{"compound": "amorphous In-Ga oxide (In:Ga = 2:1)", "system": "Ga atom (neighbours O at 1.86, 1.88, 1.91, 1.96 and 2.04 Å; nearest metal In at 2.99 Å; 1.99 Å from the defect) at an O vacancy (charge +2; the missing O was bonded to 2 In and 1 Ga; nearest metals Ga at 2.0 Å, In at 2.0 Å, In at 2.5 Å, In at 3.4 Å and In at 3.4 Å)", "method": "HSE06 on r2SCAN geometries", "remark": "such values missed their lab check; a learned potential made the glass", "⁷¹Ga quadrupole coupling constant (C_Q) [MHz]": -16.9, "asymmetry η_Q of the quadrupole coupling tensor": 0.55}
{"compound": "bare (110) surface of GaSb", "system": "etch step HF(g) → F (on 1 Ga) + H (on 1 Sb) (HF splitting its H-F bond, starting over Ga and Sb), cell area 1.58 nm²", "method": "r2SCAN+rVV10", "scissile F–H bond length in the transition structure [Å]": 1.39, "TS imaginary frequency (lower bound) [cm-1]": 809}
{"compound": "clean Rh(111)", "system": "loss peak (mostly the wag of CH2 bonded to C and two Rh) in the infrared difference spectrum (after less before, reacting groups only, field normal to the surface, 20 cm-1 line width) of the step Et* + H* → C2H6 (earlier: C2H6 dissociates at a bond to H), 1.0 nm² surface cell", "method": "r2SCAN+rVV10", "remark": "not checked against measurements; the product may have lower forms", "IR intensity loss per cell (equivalent single line of the same peak height) [km/mol]": 2.7}
{"compound": "the reaction SiH3N(CH3)2* → N(CH3)2* + SiH3* on Si-terminated NbSi2(10-12) precovered with 16.3 F per nm²", "system": "1.53 nm² cell", "method": "r2SCAN+rVV10//rev-vdW-DF2", "remark": "the same calculation in rev-vdW-DF2 missed its lab check on clean surfaces' barriers; the surface itself rearranges; it may split as it lands; the layer has a lower arrangement that the search missed; a structure isn't fully relaxed; the layer rearranges into a higher form than its reference, and a lower one may exist; may include a further rebuilding of the surface; the barrier may be too low, as DFT didn't follow the whole path", "energy barrier for the surface reaction from the adsorbed initial state [eV]": 2.06}
{"compound": "m-hafnia", "system": "Mg–Zr defect pair (Mg_Hf–Zr_Hf), charge -1, spin 1/2, about C1 symmetry, nucleus: Mg with 6 O at 2.02 to 2.24 Å, part of the defect, 2.17 Å from the atom with the most spin", "method": "DD-PBE0 on HSE06 geometries", "remark": "this charge is never the stable one; the isotropic part lacks core polarization", "isotropic HFCC of magnesium-25 [MHz]": 1.94, "anisotropic ²⁵Mg hyperfine coupling constant b (A∥ = a + 2b) [MHz]": -0.25}
{"compound": "hydroxylated β-Ga2O3(010) surface (5.8 terminal OH nm⁻², 5.8 bridging OH nm⁻²)", "system": "reaction O-GaEt2* + O → O-GaEt(CH2CH2)* + OH (hydrogen abstraction by a radical; following O-H* + GaEt3 → O-GaEt2* + C2H6; the grafted Ga is bonded to one O and one OH of the surface), 1.37 nm² supercell", "method": "ωB97M-V//r2SCAN+rVV10", "remark": "not checked against measurements", "reaction energy with both reactants and products at infinite separation [eV]": -0.37}
{"compound": "zinc telluride (ZnTe)", "system": "substitutional B on the Zn site, net charge +1 e", "method": "DFT-r2SCAN", "B off-site displacement Δr [Å]": 0.00}
{"compound": "Si-Si bond oxidation by CH3CO3H with HF in aqueous solution, SiH(SiH3)F-SiH3 cluster model of silicon", "system": "nonconcerted oxidation, 3 additional explicit H₂O, 1 M preformed etchant complex", "method": "ωB97M-V/SMD//B3LYP-D4", "remark": "this method missed its lab check", "ΔG‡ at 25 °C (maximum rise in G from the reactants or any prior minimum) [kJ mol⁻¹]": 81.6, "log10 of the Eyring rate constant per bond (s⁻¹) at 25 °C and 1 M preassociated etchant": -1.5}
{"compound": "a Ga dangling bond (backed by three As) with Si in place of the Ga near the interface of Al2O3 on In0.5Ga0.5As(110)", "system": "1.1 Å into the In0.5Ga0.5As from interface 1, the upper (110) face of In0.5Ga0.5As against Al2O3", "method": "HISS", "remark": "one site in one model; the same calculation in HSE06 missed its lab check", "E(+2/+1) − E_V, with E_V of In0.5Ga0.5As [eV]": 0.02, "E(+1/0) − E_V, with E_V of In0.5Ga0.5As [eV]": 0.46}
{"compound": "low-cristobalite SiO2(101) with 4.9 single silanol groups per square nanometre", "system": "reaction O-Mn(C5H5)* + H2O + H2O → O-Mn(OH)* + CpH + H2O (co-reactant's ligand exchange; following O-H* + MnCp2 → O-Mn(C5H5)* + CpH; the grafted Mn is bonded to one O and one OH of the surface), 1.63 nm² supercell", "method": "r2SCAN+rVV10", "remark": "the reference surface isn't in its lowest form; the reference surface relaxed to a lower form", "TS distance between the H and O atoms that become bonded [Å]": 1.11, "TS distance between the H and C atoms that become bonded [Å]": 1.39, "TS distance between the Mn and O atoms that become bonded [Å]": 2.04, "TS bond length of the shorter of the two O–H bonds that are cleaved [Å]": 1.25, "R(O-H) in the transition-state geometry, longer of the two bonds broken [Å]": 1.33, "length of the shortest of 5 scissile Mn–C bonds in the TS geometry [Å]": 2.31}
{"compound": "Zn4SeS3", "space_group": "No. 215", "system": "substitutional N on the S site, ordered alloy, under the most favorable growth conditions for the defect, Δμ_N = -1.03 eV and Δμ_S = -1.97 eV relative to the elemental phases", "method": "r2SCAN with HSE06 band edges", "remark": "not converged with the cell's size; not checked against measurements", "formation energy in the 0 charge state with the Fermi level at the valence band maximum [eV]": 2.86}
{"compound": "In-Ga-Zn oxide (amorphous, 3:1:2 metal atomic ratio)", "system": "Zn atom (bonded to 4 O; 3.42 Å from the defect) at an O vacancy (charge +2; the missing O was bonded to 2 In, 1 Ga and 1 Zn; nearest metals In at 1.9 Å, Ga at 2.0 Å, In at 2.6 Å, In at 2.9 Å and Zn at 3.2 Å)", "method": "HSE06 on r2SCAN geometries", "remark": "such values missed their lab check; a learned potential made the glass; includes a lasting rearrangement of the glass; the sign means little, as η is near 1", "⁶⁷Zn quadrupole coupling constant (C_Q) [MHz]": 5.2}